Calculated properties

At the rev-vdW-DF2 level, SiCl₂/Si-terminated Mo₃Si(110) with an O precoverage of 11.8 nm⁻² (lateral cell area: 1.35 nm²) (remark: the surface itself rearranges; the layer rearranges into a higher form than its reference, and a lower one may exist; the layer has a lower arrangement that the search missed) shows a nearest surface Mo distance from adsorbate Si of 2.35 Å and a r(Cl–Si) within the adsorbate of 2.06 Å.